Simulation summary

With r²SCAN, we obtain for neutral interstitial Si in BaSi6 in Cmcm, No. 63 (28-atom supercell, Si-rich conditions) a defect formation enthalpy ΔHf of 2.5 eV. With PBEsol, we obtain for a neutral Mg-on-Ba antisite in BaMgAgGa in R3m, No. 160 (32-atom simulation cell, with respect to the elemental phases) a defect formation enthalpy ΔHf of 1.3 eV. With PET-OMat-S+D3(BJ) (machine-learned potential), we obtain for a neutral Si vacancy (site 2 of 2) in MgBeSi2As4 in I-4, No. 82 (64-atom simulation cell, with respect to the elemental phases) a defect formation enthalpy ΔHf of 3.2 eV. With MS0, we obtain for a neutral Sb interstitial in Ba5Sb3 in P63/mcm (32-atom cell, Sb-rich) (remark: doubtful: it includes the strain energy of another functional's geometry) a defect formation enthalpy ΔHf of -1.5 eV. Calculations on a neutral B vacancy in Nb5B2As in Fmmm, No. 69 (32-atom simulation cell, with respect to the elemental phases) with r2SCAN+SOC yield a defect formation enthalpy ΔHf of 3.4 eV. With PET-OMat-S (machine-learned potential), we obtain for a neutral Ca-on-Cd antisite in CaH2CdO2Cl2 in P3m1 (32-atom cell, from the pure elements) a defect formation enthalpy ΔHf of -4.2 eV. With HSE06, we obtain for a neutral Zr vacancy in Sc2ZrPd3 in P4/mmm (24-atom cell, from the pure elements) (remark: doubtful: it includes the strain energy of another functional's geometry) a defect formation enthalpy ΔHf of 1.7 eV. Calculations on a neutral Ni-on-Si antisite (next to 3 Ni, 1 Ru and 6 Si) in RuPtNi2Si8 in P-1, No. 2 (36-atom simulation cell, with respect to the elemental phases) with r²SCAN yield a defect formation enthalpy ΔHf of 0.0 eV. With r²SCAN, we obtain for a neutral Cs vacancy in double perovskite Cs2NaSbCl6 in Fm-3m (30-atom cell, from the pure elements) a defect formation enthalpy ΔHf of 5.0 eV. With SCAN+rVV10, we obtain for a neutral Se interstitial in NaAuPbSe2 in P-1 (30-atom cell, from the pure elements) (remark: doubtful: it includes the strain energy of another functional's geometry) a defect formation enthalpy ΔHf of 0.8 eV. With r²SCAN, we obtain for a neutral Fe vacancy (site 3 of 6) in MnFe9CoPt in P4mm, No. 99 (24-atom simulation cell, with respect to the elemental phases) a defect formation enthalpy ΔHf of 2.1 eV. Calculations on a neutral O interstitial in TaCo4Ag in F-43m (24-atom cell, from the pure elements) with HSE06 (remark: doubtful: it includes the strain energy of another functional's geometry) yield a defect formation enthalpy ΔHf of -1.1 eV. Calculations on a neutral Te-on-S antisite (site 2 of 2) in ordered ZnS0.75Te0.25 in P-4m2, No. 115 (32-atom simulation cell, with respect to the elemental phases) with r²SCAN yield a defect formation enthalpy ΔHf of 1.2 eV. With LDA, we obtain for a neutral S vacancy (site 8 of 8) in Ta2NbWS8 in P3m1, No. 156 (48-atom simulation cell, with respect to the elemental phases) (remark: doubtful: it includes the strain energy of another functional's geometry) a defect formation enthalpy ΔHf of 4.1 eV. Calculations on a neutral I vacancy (site 2 of 2) in Na2TlSbI6 in R3, No. 146 (30-atom simulation cell, with respect to the elemental phases) with PET-OMat-S (machine-learned potential) yield a defect formation enthalpy ΔHf of 1.7 eV. Calculations on a neutral Pt vacancy (next to 3 Al and 6 U) in UPtAl in P-62m (27-atom cell, from the pure elements) with r²SCAN (remark: doubtful: it includes the strain energy of another functional's geometry) yield a defect formation enthalpy ΔHf of 5.1 eV. Calculations on a neutral Al vacancy in BaAl2Si2 in I4/mmm, No. 139 (25-atom simulation cell, with respect to the elemental phases) with HSE06 (remark: doubtful: it includes the strain energy of another functional's geometry) yield a defect formation enthalpy ΔHf of 1.4 eV. With rMS-RPBEl, we obtain for a neutral vanadium-on-Al antisite in V2AlN in R-3m, No. 166 (28-atom simulation cell, with respect to the elemental phases) (remark: doubtful: it includes the strain energy of another functional's geometry) a defect formation enthalpy ΔHf of -0.4 eV. With vdW-DF2, we obtain for a neutral Cu-on-Sn antisite (site 1 of 2) in Ag2Cu3NiSn2 in Pmm2, No. 25 (32-atom simulation cell, with respect to the elemental phases) (remark: doubtful: it includes the strain energy of another functional's geometry) a defect formation enthalpy ΔHf of -1.0 eV. With rVV10, we obtain for a neutral S-on-As antisite in AsS in C2/m (36-atom cell, As-rich) a defect formation enthalpy ΔHf of 1.3 eV. Calculations on a neutral Hf vacancy (next to 2 Hf, 4 In and 8 Zn) in Hf2Zn3In in Fmmm (36-atom cell, from the pure elements) with r²SCAN yield a defect formation enthalpy ΔHf of 1.9 eV. Calculations on neutral H in an interstitial position in Ca2Rh3Ni in R-3m, No. 166 (24-atom simulation cell, with respect to the elemental phases) with HSE06 (remark: doubtful: it includes the strain energy of another functional's geometry) yield a defect formation enthalpy ΔHf of -0.4 eV. Calculations on a neutral Au-on-Ag antisite (site 3 of 7) in Au3Ag7In2 in P3m1 (48-atom cell, from the pure elements) with r²SCAN yield a defect formation enthalpy ΔHf of -0.2 eV. Calculations on neutral interstitial Sb in ordered InP0.5Sb0.5 in Pm, No. 6 (24-atom simulation cell, with respect to the elemental phases) with OFR2 (remark: doubtful: it includes the strain energy of another functional's geometry) yield a defect formation enthalpy ΔHf of 2.4 eV.